DFT results

formula & space group & method & formation enthalpy [eV/atom] \\
\hline
BaZnAl3 & I4mm & r²SCAN & -0.29 \\
K4CdAs2 & R-3m, #166 & WC & -0.47 \\